cyclo[C(CH₂)CHCHCHCH] adsorbate on Si-terminated ZrSi₂(021), Miller indices for c < a < b
functional: RPBE//rev-vdW-DF2
remark: the same calculation in rev-vdW-DF2 missed its lab check on binding energies
Gibbs adsorption energy within the harmonic approximation at 200 °C and 10 Pa: 0.28 eV
Gibbs adsorption energy within the harmonic approximation at 300 °C and 10 Pa: 0.56 eV
Gibbs adsorption energy within the harmonic approximation at 400 °C and 10 Pa: 0.84 eV

monoclinic ZrO₂, Be atom occupying a Zr lattice site, total magnetization (μB): 0 for q = 0, 1 for q = -1, metastable minimum for q = -1
functional: DD-r²SCAN
remark: it has rearranged away from the named sites; the same atoms are lower as another defect; one charge is never the lowest (negative U)
ΔQ (0/-1): 6.32 amu^½ Å
ΔR_max between charge states 0 and -1: 0.88 Å

hafnon (HfSiO₄), Hf vacancy paired with Si on the Hf site, charge 0, spin 1, about C1 symmetry, nucleus: Si with 4 O at 1.60 to 1.70 Å, 4.42 Å from the atom with the most spin
functional: PBEsol on HSE06 geometries
net unpaired spin inside the atomic Voronoi polyhedron: -0.006 electrons

gas-phase dissociation CoH(chd) → CoH + chd, chd: 1,3-cyclohexadiene
functional: CCSD(T)//ωB97X-D3(BJ)
remark: not checked against measurements; spin-contaminated
bond dissociation energy at 0 K: 1.99 eV